r²SCAN predicts that the (110) facet of HfNbPdTi [P4mm, No. 99] (6.9 Å film) has an average nearest-neighbor distance of 2.718 Å, a vertical distance between the film's topmost and bottommost nuclei of 4.717 Å and a minimum interatomic distance of 2.676 Å.
r²SCAN gives the (110) facet of Al5IrNi3Pt [P4mm, No. 99] (8.2 Å film) an average nearest-neighbor distance of 2.464 Å, a vertical distance between the film's topmost and bottommost nuclei of 6.771 Å and a minimum interatomic distance of 2.352 Å.
r2SCAN+D3(BJ) gives a freestanding sheet of MoSe4Ti [Cm, No. 8] (4 layers) an average nearest-neighbor distance of 2.528 Å, a thickness between the outermost atoms of 22.30 Å and an average spacing between adjacent layers of 6.326 Å.
HSE predicts that the (11-20) facet of ordered In0.25Al0.75Sb [R3m, No. 160] (11.1 Å film) has an average nearest-neighbor distance of 2.677 Å, a vertical distance between the film's topmost and bottommost nuclei of 9.826 Å and a minimum interatomic distance of 2.635 Å.
GGA-PBEsol predicts that the (110) facet of AuRbSe3U [Cmcm, No. 63] (11.9 Å film) has an average nearest-neighbor distance of 2.717 Å, a vertical distance between the film's topmost and bottommost nuclei of 10.81 Å and a minimum interatomic distance of 2.454 Å.
GGA-PBEsol gives a (10-10) thin film of Al3RhSc3Sn2 (about 12 Å thick (on the ordered crystal's own axes), with Er for the outermost Sc) an average nearest-neighbor distance of 2.688 Å, a thickness between the outermost atoms of 10.95 Å and a distance from a substituent to the closest unsubstituted atom of the slab of 2.835 Å.
r²SCAN gives the (100) facet of AuHfN [I4/mmm, No. 139] (5.8 Å film) an average nearest-neighbor distance of 2.276 Å, a vertical distance between the film's topmost and bottommost nuclei of 3.998 Å and a minimum interatomic distance of 2.016 Å.
HSE gives the (11-20) surface of Cd2Zn3S2Se3 [R3m] (8.0 Å film) an average nearest-neighbor distance of 2.400 Å, a vertical distance between the film's topmost and bottommost nuclei of 7.018 Å and a minimum interatomic distance of 2.274 Å.
r²SCAN predicts that the (001) facet of Pd5Pt2 [C2/m, No. 12] (12.2 Å film) has an average nearest-neighbor distance of 2.709 Å, a vertical distance between the film's topmost and bottommost nuclei of 11.12 Å and a minimum interatomic distance of 2.669 Å.
GGA-PBEsol predicts that the (010) facet of Co6Ga5Ge [Cmmm, No. 65] (6.0 Å film) has an average nearest-neighbor distance of 2.406 Å, a vertical distance between the film's topmost and bottommost nuclei of 4.498 Å and a minimum interatomic distance of 2.338 Å.
HSE gives the (101) surface of AgTaO3 [P4/mbm] (8.0 Å film) an average nearest-neighbor distance of 1.963 Å, a vertical distance between the film's topmost and bottommost nuclei of 9.300 Å and a minimum interatomic distance of 1.811 Å.
HSE predicts that the (001) surface of MnSe2O5 [C2/c] (5.1 Å film) has an average nearest-neighbor distance of 1.730 Å, a vertical distance between the film's topmost and bottommost nuclei of 4.319 Å and a minimum interatomic distance of 1.649 Å.
r²SCAN predicts that the (110) facet of AgCuLa2 [Pmc21, No. 26] (7.3 Å film) has an average nearest-neighbor distance of 2.865 Å, a vertical distance between the film's topmost and bottommost nuclei of 6.515 Å and a minimum interatomic distance of 2.700 Å.
GGA-PBEsol predicts that a (100) film of ScRhPtIn (about 11 Å thick, with Sn for the outermost In) has an average nearest-neighbor distance of 2.714 Å, a thickness between the outermost atoms of 8.999 Å and a distance from a substituent to the closest unsubstituted atom of the slab of 2.722 Å.
r²SCAN predicts that the (110) facet of FeTi2 [I4/mmm, No. 139] (10.4 Å film) has an average nearest-neighbor distance of 2.455 Å, a vertical distance between the film's topmost and bottommost nuclei of 8.336 Å and a minimum interatomic distance of 2.411 Å.
r²SCAN predicts that the (001) surface of KRuO4 [I41/a] (12.6 Å film) has an average nearest-neighbor distance of 1.899 Å, a vertical distance between the film's topmost and bottommost nuclei of 11.29 Å and a minimum interatomic distance of 1.717 Å.
GGA-PBEsol gives the (101) facet of Ba-122 (Ba-122) (7.5 Å film) an average nearest-neighbor distance of 2.507 Å, a vertical distance between the film's topmost and bottommost nuclei of 5.678 Å and a minimum interatomic distance of 2.300 Å.
r²SCAN gives the (101) surface of Ta4RhCo [P4/mcc] (5.8 Å film) an average nearest-neighbor distance of 2.526 Å, a vertical distance between the film's topmost and bottommost nuclei of 4.291 Å and a minimum interatomic distance of 2.387 Å.
r²SCAN gives the (001) facet of Ir5Rh4 [Immm, No. 71] (5.7 Å film) an average nearest-neighbor distance of 2.642 Å, a vertical distance between the film's topmost and bottommost nuclei of 3.712 Å and a minimum interatomic distance of 2.635 Å.
HSE predicts that the (100) facet of AsAuO4 [I-4, No. 82] (6.0 Å film) has an average nearest-neighbor distance of 1.756 Å, a vertical distance between the film's topmost and bottommost nuclei of 4.421 Å and a minimum interatomic distance of 1.687 Å.
r²SCAN gives the (100) surface of Mn2CoAl2B2 [Cmmm] (4.3 Å film) an average nearest-neighbor distance of 2.116 Å, a vertical distance between the film's topmost and bottommost nuclei of 3.166 Å and a minimum interatomic distance of 1.758 Å.
HSE gives the (010) facet of magnesium orthogermanate [Pbam, No. 55] (9.0 Å film) an average nearest-neighbor distance of 1.903 Å, a vertical distance between the film's topmost and bottommost nuclei of 7.720 Å and a minimum interatomic distance of 1.816 Å.
GGA-PBEsol gives the (100) facet of ordered Ni2Ge0.5Si0.5 [Pmn21, No. 31] (7.5 Å film) an average nearest-neighbor distance of 2.338 Å, a vertical distance between the film's topmost and bottommost nuclei of 6.193 Å and a minimum interatomic distance of 2.274 Å.
GGA-PBEsol gives the (100) facet of Ag7Cu2 [P-1, No. 2] (19.2 Å film) an average nearest-neighbor distance of 2.686 Å, a vertical distance between the film's topmost and bottommost nuclei of 18.50 Å and a minimum interatomic distance of 2.599 Å.
r²SCAN predicts that the (100) facet of CoMoRh2 [I4/mmm, No. 139] (5.6 Å film) has an average nearest-neighbor distance of 2.603 Å, a vertical distance between the film's topmost and bottommost nuclei of 3.744 Å and a minimum interatomic distance of 2.561 Å.
r²SCAN predicts that the (10-11) facet of Ga8Pt6Si [R-3, No. 148] (11.7 Å film) has an average nearest-neighbor distance of 2.471 Å, a vertical distance between the film's topmost and bottommost nuclei of 11.05 Å and a minimum interatomic distance of 2.395 Å.
r²SCAN gives the (10-10) facet of CN2Nb3 [P-62m, No. 189] (8.9 Å film) an average nearest-neighbor distance of 2.152 Å, a vertical distance between the film's topmost and bottommost nuclei of 7.243 Å and a minimum interatomic distance of 2.055 Å.
r²SCAN predicts that the (110) surface of Ti3Ru [Fm-3m] (4.4 Å film) has an average nearest-neighbor distance of 2.543 Å, a vertical distance between the film's topmost and bottommost nuclei of 2.727 Å and a minimum interatomic distance of 2.454 Å.
GGA-PBEsol predicts that the (11-20) facet of Co2Ni2Pd3 [R3m, No. 160] (6.5 Å film) has an average nearest-neighbor distance of 2.416 Å, a vertical distance between the film's topmost and bottommost nuclei of 5.445 Å and a minimum interatomic distance of 2.297 Å.
HSE predicts that the (001) facet of BRbS3 [P21/c, No. 14] (11.2 Å film) has an average nearest-neighbor distance of 2.181 Å, a vertical distance between the film's topmost and bottommost nuclei of 11.16 Å and a minimum interatomic distance of 1.730 Å.
r²SCAN predicts that the (110) facet of rock-salt lead polonide (7.0 Å film) has an average nearest-neighbor distance of 3.251 Å, a vertical distance between the film's topmost and bottommost nuclei of 4.634 Å and a minimum interatomic distance of 3.197 Å.
r2SCAN+rVV10 predicts that a sheet of TlNbOBr4 [C2] (1 layer) has an average nearest-neighbor distance of 2.443 Å, a thickness between the outermost atoms of 3.612 Å, a lattice parameter a of 3.967 Å and a length of lattice vector b of 7.635 Å.